Ni3Al4 (C2/m)
functional: PBE
lattice constant a: 11.44 angstrom
cell length b: 3.883 angstrom
c-axis lattice parameter: 4.787 angstrom
theoretical density: 4.650 g/cm³
⟨dNN⟩: 2.416 angstrom
lattice angle β of the conventional cell: 107.5 deg

HfO6PbSc2 (No. 123)
functional: PBE
lattice constant a: 3.947 angstrom
c-axis lattice parameter: 8.272 angstrom
theoretical density: 7.367 g/cm³
⟨dNN⟩: 2.147 angstrom

HfS5W (No. 107), at p = 3 GPa
functional: PBE
lattice constant a: 6.511 angstrom
c-axis lattice parameter: 10.85 angstrom
theoretical density: 3.774 g/cm³
⟨dNN⟩: 2.263 angstrom
minimum distance from S to its nearest neighbors: 2.178 angstrom
longest S–neighbour distance in the first coordination sphere: 2.407 angstrom

Cd2PbSnTe8Zn4 (No. 6), +1.2% (010) biaxial strain
functional: r2SCAN
lattice constant a: 8.964 angstrom
cell length b: 4.405 angstrom
c-axis lattice parameter: 13.60 angstrom
theoretical density: 5.729 g/cm³
⟨dNN⟩: 2.730 angstrom
minimum distance from Te to its nearest neighbors: 2.633 angstrom